Crystal  System  Functional  Remark  Result
F$_2$ on the bare (001) surface of TiSi$_2$ in the C54 structure  coverage 0.64 per nm², reacted: split into 2 × F (on Ti), 1 F-F bond opened  r2SCAN+rVV10  the thin slab distorts; the surface is metastable, as it has a lower form  shortest bond from adsorbate F to surface Ti 1.80 Å
CF$_4$ adsorbed on the clean TiN(100) surface  molecular adsorption, coverage 0.86 nm⁻²  r2SCAN+rVV10  the program warned about an electronic state  shortest bond from adsorbate F to surface Ti 2.75 Å; maximum change in C–F bond length upon adsorption 0.008 Å